Q: What does r2SCAN give for pentlandite-type Co₉Se₈?
A: The ΔHf is -0.20 eV/atom.
Experimentally, it has a formation enthalpy of -0.3765 eV/atom (298.15 K, direct synthesis calorimetry).

Task: estimate the r2SCAN result for Y₂O₃ in I4̄2d, No. 122.
Answer: ΔHf -3.73 eV/atom
Measurements on Y2O3 (Ia-3) find a formation enthalpy of -1900 kJ/mol (298 K).

Task: estimate the r2SCAN result for CoPdSn in P4/nmm, No. 129 (spin-unpolarized).
Answer: ΔHf 0.03 eV/atom

Q: What does r2SCAN give for Ca₂RuIn in C2/m, No. 12?
A: The ΔHf is -0.19 eV/atom.

Q: What does r2SCAN give for Zn2N in P-3m1?
A: The ΔHf is 0.06 eV/atom.

Q: What does r2SCAN give for bridgmanite (MgSiO₃) in Pnma, No. 62?
A: The ΔHf is -2.87 eV/atom.
In the lab, it shows a formation enthalpy of -1457 kJ/mol (Mg-perovskite, 298 K).

Task: estimate the r2SCAN result for CoVWN₄ in P4₁22, No. 91.
Answer: ΔHf -0.40 eV/atom

Q: What does r2SCAN give for SrPtSe₂ in C2/m, No. 12?
A: The ΔHf is -1.32 eV/atom.

Q: What does r2SCAN+U give for Mg₂Ni₂AlRuO₈ in Cmm2, No. 35?
A: The ΔHf is -2.08 eV/atom.

Task: estimate the r2SCAN+rVV10 result for Sc₂SbS₅ in P1̄, No. 2.
Answer: ΔHf -1.43 eV/atom

Q: What does r2SCAN+rVV10 give for Hg₂Zn₃O₅ in Pc, No. 7?
A: The ΔHf is -1.15 eV/atom.

Task: estimate the r2SCAN+rVV10 result for Bi in I4̄3d, No. 220.
Answer: ΔHf 0.16 eV/atom

Q: What does r2SCAN give for FeAl₂Ge in Immm, No. 71?
A: The ΔHf is -0.03 eV/atom.

Q: What does r2SCAN+rVV10 give for Y2ZrGeSe6 in Pnnm?
A: The ΔHf is -1.55 eV/atom.

Q: What does r2SCAN+U+rVV10 give for CoThCl₆ in P3̄1c, No. 163?
A: The ΔHf is -1.88 eV/atom.

Q: What does r2SCAN+rVV10 give for Ti3Cu3Sb4 in P-3m1?
A: The ΔHf is -0.23 eV/atom.